{"compound": "isolated system of one neutral helium atom and one neutral tungsten atom", "system": "lowest electronic state found", "method": "scalar-relativistic r2SCAN", "excitation energy from the lowest to the next electron configuration found at 0.8 Å [eV]": 0.07, "excitation energy from the lowest to the next electron configuration found at 0.9 Å [eV]": 0.03, "excitation energy from the lowest to the next electron configuration found at 1 Å [eV]": 0.14, "excitation energy from the lowest to the next electron configuration found at 1.1 Å [eV]": 0.47, "excitation energy from the lowest to the next electron configuration found at 1.2 Å [eV]": 0.57, "excitation energy from the lowest to the next electron configuration found at 1.3 Å [eV]": 0.62}
{"compound": "monoclinic hafnium oxide", "system": "interstitial Si (Si_i) diffusion, path: the lowest for long-range travel within one plane, charge +4", "method": "GGA-PBEsol", "remark": "not checked against measurements", "migration energy [eV]": 2.28, "migration volume ΔVm = ∂Em/∂P [Å^3]": -4.9, "∂Em/∂ε_biax in the (001) plane, tensile strain positive [meV/%]": -85, "strain coefficient of the migration energy under uniaxial tension along [100] [meV/%]": 122}
{"compound": "clean Ru(0001)", "system": "tricarbonyl(trimethylenemethane)ruthenium adsorbed on a full inhibitor layer of iodoethane (bound by EtI → C2H4* + I* + ½ H2; 2.5 per nm²), 1.57 nm² cell", "method": "r2SCAN+rVV10", "shortest H···H distance between the molecule and an inhibitor [Å]": 2.26, "z-position of the precursor Ru relative to the top heavy atom of the undisturbed layer [Å]": 3.4, "net QTAIM (Bader) charge of the adsorbed species [e]": -0.05}
{"compound": "AlCl3 adsorbed on Ir(111), with a quarter layer of O in fcc hollows (2×2)", "system": "coverage 0.98 per nm², intact", "method": "r2SCAN+rVV10", "sum of the net atomic Bader charges over the adsorbate [e]": 0.23, "adsorption-induced work function change [eV]": 0.59}
{"compound": "AlCl3 adsorbed on Si(100)-(2×1), with one F on each dimer atom", "system": "coverage 0.85 per nm², intact", "method": "HSE06-D3//r2SCAN+rVV10", "remark": "not checked against measurements; counts from the monomer, though the vapour can be largely dimers; at best metastable, as a reacted form is lower in r2SCAN+rVV10", "E_slab+ads − E_slab − E_ads,free [eV]": -1.07}
{"compound": "bare RuAl(110)", "system": "I atom (in I3Ti; bonded to Ti, and to Al and 2 Ru of the surface) of reacted TiI4 (split into I3Ti (on Al and Ru) and I (on Al and Ru)), coverage 1.00 per nm²", "method": "PBEsol ΔSCF on r2SCAN+rVV10 geometries", "remark": "its lab check passed, but had no case like this; other products may be lower", "binding energy Eb of the iodine 3d5/2 level with respect to the Fermi energy after calibration to one experimental line [eV]": 619.92}
{"compound": "an isolated pair of neutral Cu and Sb atoms", "system": "lowest electronic state found, spin-unrestricted", "method": "scalar-relativistic r2SCAN", "total spin squared ⟨S²⟩ at an interatomic distance of 0.7 Å": 0.00, "total spin squared ⟨S²⟩ at an interatomic distance of 0.8 Å": 0.00, "total spin squared ⟨S²⟩ at an interatomic distance of 0.9 Å": 0.00, "total spin squared ⟨S²⟩ at an interatomic distance of 1 Å": 0.00, "total spin squared ⟨S²⟩ at an interatomic distance of 1.1 Å": 2.01, "total spin squared ⟨S²⟩ at an interatomic distance of 1.2 Å": 2.01}
{"compound": "amorphous In-Ga-O with In:Ga = 1:2", "system": "O atom (bonded to 1 In and 3 Ga; to 1 In and 2 Ga without the defect; 2.38 Å from the defect) at an O vacancy holding one H (charge -1; as H on metal; the missing O was bonded to 4 Ga; nearest metals Ga at 1.7 Å, Ga at 2.0 Å, Ga at 2.2 Å, Ga at 2.2 Å and Ga at 3.3 Å)", "method": "HSE06 on r2SCAN geometries", "remark": "such values missed their lab check; a learned potential made the glass; it may ionize in a larger cell; metals trap two of the electrons, and in HSE06 such forms are almost never as stable as charge +1", "C_Q (e²qQ/h) of ¹⁷O [MHz]": -3.09}
{"compound": "Mo at the coincidence interface of Rh(111) with Ti-terminated TiN(111)", "system": "one solute atom per 1.00 nm², matched at 16:13 surface cells, rotated by 13.9°, TiN strained by -0.4% and -0.4%", "method": "r²SCAN", "remark": "not checked against measurements; an idealized interface, with no sites tried inside the TiN; the conductor would break within itself first", "ΔE_seg^s, bulk Rh substitutional site → TiN fracture surface (negative if segregation is favored) [eV]": 2.98}
{"compound": "amorphous SiO2 with 4.1 OH per nm²", "system": "etch step (*O)2Si(OH)2 + H2O(g) → (*O)Si(OH)3 + *OH (H2O breaking the Si-O back bond; once the site has reacted with 1 H2O), at the Si that starts bonded to O at 1.61, O at 1.63, O at 1.63 and O at 1.63 Å, whose 1.63 Å bond breaks, 1.45 nm² cell", "method": "RPBE//r2SCAN+rVV10", "remark": "not checked against measurements; one patch of a glass that a learned potential made; one site of one small amorphous model; the surface is metastable, as it has a lower form", "pre-reaction adsorption energy (negative = favorable) [eV]": -0.36, "ΔE (separated reactants → product) [eV]": -0.05, "ΔE_rxn (separated reactants → product, best site found) [eV]": 0.06}
{"compound": "Pca2₁ ZrO2 with La on 6.25% and Nb on 6.25% of the cation sites", "system": "stress-free, one quasi-random Zr28La2Nb2O64 cell, single domain, axis 1 the long one and 3 along the polarization as counted from fluorite", "method": "DFT-LDA", "remark": "not checked against measurements", "elastic stiffness C44 [GPa]": 81, "elastic stiffness C55 [GPa]": 84, "elastic stiffness C66 [GPa]": 120}
{"compound": "amorphous In-Ga oxide (In:Ga = 1:1)", "system": "O atom (bonded to 1 In and 2 Ga; 3.28 Å from the defect) at an O vacancy (charge +2; the missing O was bonded to 2 In and 1 Ga; nearest metals In at 2.1 Å, In at 2.7 Å, Ga at 3.0 Å, Ga at 3.1 Å and Ga at 3.2 Å)", "method": "r²SCAN", "remark": "such values missed their lab check; a learned potential made the glass; includes a lasting rearrangement of the glass", "C_Q (e²qQ/h) of ¹⁷O [MHz]": 6.25, "quadrupolar asymmetry parameter ηQ": 0.30}